Computed values

When perovskite BaZrO3 with 1 Mg for Zr and 1 O vacancy in 8 formula units (lowest arrangement found, stress-free, space group P4mm) is calculated with r²SCAN+rVV10 (remark: not checked against measurements; its symmetry isn't settled), the effective coordination number of Zr is 5.8, the largest displacement of Zr from its ideal site is 0.19 Å, the mean bond length of Mg is 2.060 Å, the shortest bond of Mg is 1.969 Å, the effective coordination number of Mg is 4.9 and the largest displacement of Mg from its ideal site is 0.13 Å.